Zr2MgAl (Pmmm, #47) by LDA => E_f -0.21 eV/atom
InGaAl2P4 (Cm, #8) by GFN1-xTB (tight binding) => volume 22.7 Å³/atom
Ca3S2Te (P-3m1, #164) by PBEsol => lowest zone-center optical phonon frequency (negative if imaginary) 95.98 cm⁻¹, κl,avg (300 K) 5.706 W m⁻¹ K⁻¹, lattice thermal conductivity κ⊥ (normal to c) at 300 K 6.024 W m⁻¹ K⁻¹, κph ∥ c at 300 K 5.070 W m⁻¹ K⁻¹, isotropic average of the lattice thermal conductivity tensor at 300 K in the absence of isotopic disorder 5.869 W m⁻¹ K⁻¹, mean electronic dielectric constant ε∞ 6.008
Rb2AsCl5 (I4mm, #107) by vdW-DF-cx (remark: doubtful) => orientationally averaged effective hole mass (harmonic average) 2.197 m_0